Calculated properties

- SnNi₂Sc₂S (R3m, #160), -2% biaxial strain in the (0001) plane: LDA (remark: doubtful) density of states N(E) averaged over approximately EF ± 0.2 eV 0.143 states/eV per atom
- MoNbTiSi₆ (P2, #3): PET-OMAD-S (machine-learned potential) (remark: without LO-TO splitting) highest phonon wavenumber at q = 0 (without LO–TO splitting) 397 cm^-1